Cu (110)/Ge₄As₂Te₇ (0001) interface / r2SCAN+rVV10 / smallest cross-interface atomic separation: 2.56 Å / interface dipole potential step ΔV: 0.184 eV
AgCuS (010)/cubic C (100) interface / r2SCAN+rVV10 / smallest cross-interface atomic separation: 1.80 Å / interface dipole potential step ΔV: 0.0231 eV
Fe (110)/MgF₂ (100) interface / r2SCAN+rVV10 / smallest cross-interface atomic separation: 2.11 Å / interface dipole potential step ΔV: 0.241 eV
R-3m As(0001) on F-43m AlP(110) / r2SCAN+rVV10 / smallest cross-interface atomic separation: 2.37 Å / interface dipole potential step ΔV: -0.125 eV
Cmmm Nb5B6(010) on R-3m Bi2Te3(0001) / r2SCAN+rVV10 / smallest cross-interface atomic separation: 2.76 Å
ilmenite-type CaSnO₃ (011̄2)/CaTa₄O₁₁ (101̄2) interface / r2SCAN+rVV10 / smallest cross-interface atomic separation: 1.86 Å
CaMg₂Sb₂ (0001)/SiC₂N₄ (111) interface / r2SCAN+rVV10 / smallest cross-interface atomic separation: 2.13 Å
Fd-3m LaMg2(100) on F-43m GaP(100) / r2SCAN+rVV10 / smallest cross-interface atomic separation: 2.47 Å / interface dipole potential step ΔV: -0.912 eV